DFT results

| Compound | Case | Theory | Product Ge-F bond length (new bond) [Å] | Product Ge-H bond length (new bond) [Å] |
|---|---|---|---|---|
| Ge(110) surface with each topmost Ge atom bonded to one F atom | etch step (*Ge)(*GeF)2GeF + HF(g) → (*GeF)2GeF2 + *GeH (HF breaking the Ge-Ge back bond), computational cell spanning 1.36 nm² in the surface plane | r2SCAN+rVV10 | 1.74 | 1.54 |